Calculated properties

With r2SCAN+SOC, we obtain for trigonal CrMo2O8 [P-3m1] a mean density of states in a window of roughly ±0.4 eV centred on E_F of 0.298 states/eV per atom, a largest local magnetic moment (spin contribution) of 2.022 μ_B and a maximum absolute site-resolved orbital moment m_orb of 0.052 μ_B.
With GW (G0W0 from r2SCAN), we obtain for orthorhombic Hf2ZrGeO8 [Cmmm] a theoretical E_g^dir of 4.326 eV.
With PBEsol+DMFT, we obtain for monoclinic TiNbO4 [C2/m] a highest long-lived on-site d-electron moment in the paramagnetic (PM) phase of 0.282 μ_B, a maximum short-time (τ = 0) d-shell moment of 1.445 μ_B and a quasiparticle mass enhancement 1/Z of 1.396.
With DFT-HSE06, we obtain for tetragonal Zr3C2 [P4/mbm] an enthalpy of formation of -0.26 eV atom⁻¹.
Calculations on tetragonal Ag2CuAl2 [I4/mmm] with DFT-HSE06 (remark: without LO-TO splitting) yield a maximum zone-center phonon frequency (no LO-TO splitting) of 281 cm-1.
Calculations on orthorhombic InGa3P2Sb2 [Cmm2] (+1.5% uniaxial strain along [100]) with B3PW91 yield a theoretical band gap E_g of 0.85 eV.
With DFT-PBEsol, we obtain for rhombohedral HfTi2Cr2N5 [R3m] (+2.4% biaxial strain in the (0001) plane) a theoretical band gap E_g of 0.00 eV.
Calculations on Hf8Ta [I4/mmm] with MACE-MPA-0 (machine-learned potential) yield a V/N of 21.8 Å³/atom.
With B1WC, we obtain for tetragonal AgGaTe2 (silver gallium telluride) [P-4m2] a strong-absorption edge at α = 10 × 10⁴ cm⁻¹ of 1.630 eV, a power reflection coefficient at 589 nm of 28.59 %, a refractive index at 589 nm of 3.137, an optical extinction coefficient at a wavelength of 589 nm of 0.677, a refractive index at 193 nm of 1.756 and an optical extinction coefficient at a wavelength of 193 nm of 2.264. In the lab, AgGaTe2 (chalcopyrite, I-42d) shows a refractive index of 3.3.
Calculations on hexagonal AgMnS2 [P6_3/mmc] with DFT-r2SCAN (remark: doubtful: it relaxed to a cell whose proportions differ from the given one's by over 8%) yield a V/N of 20.1 Å³/atom.
Calculations on LiIn2BiSe2 [I-4m2] with DFT (LDA) yield a mean density of states in a window of roughly ±0.2 eV centred on E_F of 0.121 states/eV per atom.
With DFT-r2SCAN, we obtain for cubic IrSb [Fm-3m] a theoretical band gap E_g of 0.00 eV.